## Mg$_3$Rh$_3$Bi intermetallic in R$\bar{3}$m, #166
r²SCAN results
net magnetization: 0.0 μ_B/atom

## Sc$_2$TiO$_5$ (scandium titanium oxide) in C2/m, #12
r2SCAN+rVV10 results
net magnetization: 0.0 μ_B/atom

## FeGa$_2$Al$_6$ intermetallic in I4/mmm, #139
r²SCAN results
net magnetization: 0.0 μ_B/atom

## Bi$_2$Mn$_{13}$Al$_4$Si$_2$O$_{28}$ in C2/m, #12
r2SCAN+U results
remark: the magnetic order is undecided
net magnetization: 0.1 μ_B/atom

## LaSnO (lanthanum tin oxide) in P4/nmm, #129
GGA-PBEsol results
net magnetization: 0.0 μ_B/atom

## BaLaTe$_4$ (barium lanthanum telluride) in C2/m, #12
r²SCAN results
net magnetization: 0.0 μ_B/atom

## Zr$_4$SiN$_2$ in Cmcm, #63
r²SCAN results
net magnetization: 0.0 μ_B/atom

## yttrium oxyselenide (Y$_2$O$_2$Se) in P$\bar{3}$m1, #164
r2SCAN+rVV10 results
net magnetization: 0.0 μ_B/atom

## LaBiSe$_3$ (lanthanum bismuth selenide) in Pnma, #62
r2SCAN+rVV10 results
net magnetization: 0.0 μ_B/atom

## Hf$_{12}$Sn$_3$IrO$_{32}$ (hafnium tin iridium oxide) in C2, #5
r²SCAN results
remark: the magnetic order is undecided
net magnetization: 0.0 μ_B/atom

## K2GeF6 in P63mc
r²SCAN results
net magnetization: 0.0 μ_B/atom

## antimony mononitride (SbN) in P2$_1$3, #198
r2SCAN+rVV10 results
net magnetization: 0.0 μ_B/atom

## GdHCl2 in P21/m
r2SCAN+rVV10 results
net magnetization: 0.0 μ_B/atom

## EuGd2BeO5 in P21/c
r²SCAN results
remark: the magnetic order is undecided
net magnetization: 0.8 μ_B/atom

## Ti$_3$Pd intermetallic in Pm$\bar{3}$n, #223
r²SCAN results
remark: the magnetic order is undecided
net magnetization: 0.1 μ_B/atom

## BaPtSn3 in I4mm
r2SCAN+rVV10 results
net magnetization: 0.0 μ_B/atom

## Zr$_2$AuZn intermetallic in Pmmn, #59
r²SCAN results
net magnetization: 0.4 μ_B/atom

## Ca$_2$Pd$_2$Si (calcium palladium silicide) in Fdd2, #43
DFT-LDA results
net magnetization: 0.0 μ_B/atom

## Mg$_3$Cu$_3$Ga$_8$ intermetallic in Immm, #71
r²SCAN results
net magnetization: 0.0 μ_B/atom

## Zr$_5$Te$_4$ (zirconium telluride) in I4/m, #87
r2SCAN+rVV10 results
net magnetization: 0.0 μ_B/atom

## rubidium hexaboride (RbB$_6$) in Pm$\bar{3}$m, #221
r²SCAN results
net magnetization: 0.0 μ_B/atom

## Al28BC21 in R3
r²SCAN results
net magnetization: 0.0 μ_B/atom

## K2CuCl3 in Pnma
r²SCAN results
net magnetization: 0.0 μ_B/atom

## NaBaMn$_4$As$_4$ (sodium barium manganese arsenide) in Cmmm, #65
r²SCAN results
net magnetization: 0.0 μ_B/atom